| Compound | Symmetry | Case | Theory | Plasma energy of the conductivity under 0.5 eV by DMFT [eV] |
|---|---|---|---|---|
| TiHf2N3 | I4/mmm | - | r2SCAN+DMFT at 600 K with no U on the anions, paramagnetic, from the conductivity under 0.5 eV | 6.62 |
| Mn5Ge3 | P63/mcm | - | r2SCAN+DMFT at 600 K with a fixed double counting, paramagnetic, from the conductivity under 0.5 eV | 3.37 |
| anti-CdI2-type Ti2O | P-3m1 | - | r2SCAN+DMFT at 600 K with no U on the anions, paramagnetic, from the conductivity under 0.5 eV | 3.72 |
| GaFeGe | Fddd | double counting: fixed, kelvin: 600, wavelength: 633 | r2SCAN+DMFT at 600 K with a fixed double counting, paramagnetic, from the conductivity under 0.5 eV | 4.05 |
| Mn2Cr3TiB4 | Amm2 | double counting: fixed, bands: r2scan, kelvin: 600, wavelength: 5000 | r2SCAN+DMFT at 600 K with a fixed double counting, paramagnetic, from the conductivity under 0.5 eV | 4.56 |
| Ga5Co4Mn | P4/mmm | - | r2SCAN+DMFT at 600 K with a fixed double counting, paramagnetic, from the conductivity under 0.5 eV | 3.81 |
| Ti3GaN2 | P63/mmc | - | r2SCAN+DMFT at 600 K with no U on the anions, paramagnetic, from the conductivity under 0.5 eV | 3.67 |
| VO2(B) | C2/m | - | r2SCAN+DMFT at 600 K with no U on the anions, paramagnetic, from the conductivity under 0.5 eV | 1.77 |
| Co3FeGe | P213 | double counting: fixed, bands: r2scan, kelvin: 600, wavelength: 5000 | r2SCAN+DMFT at 600 K with a fixed double counting, paramagnetic, from the conductivity under 0.5 eV | 4.56 |
| CoSr2O4 | I4/mmm | - | PBEsol+DMFT at 600 K with no U on the anions, paramagnetic, from the conductivity under 0.5 eV | 2.50 |
| Al2Fe3Ge | P-3m1 | j: 1.2, double counting: fixed, bands: r2scan, kelvin: 600, wavelength: 5000 | r2SCAN+DMFT at 600 K with J = 1.2 eV and a fixed double counting, paramagnetic, from the conductivity under 0.5 eV | 4.14 |
| FeMn3Ge2 | Ibam | - | r2SCAN+DMFT at 600 K with a fixed double counting, paramagnetic, from the conductivity under 0.5 eV | 3.34 |
| Mn6Fe7 | C2/m | double counting: fixed, bands: r2scan, kelvin: 600, wavelength: 5000 | r2SCAN+DMFT at 600 K with a fixed double counting, paramagnetic, from the conductivity under 0.5 eV | 4.92 |
| ε-Ti2N | P42/mnm | - | r2SCAN+DMFT at 600 K with no U on the anions, paramagnetic, from the conductivity under 0.5 eV | 3.98 |
| Sn2Co3Ti2 | R3m | - | r2SCAN+DMFT at 600 K with a fixed double counting, paramagnetic, from the conductivity under 0.5 eV | 1.92 |
| AlMnFe2 | I4/mmm | - | r2SCAN+DMFT at 600 K with a fixed double counting, paramagnetic, from the conductivity under 0.5 eV | 4.28 |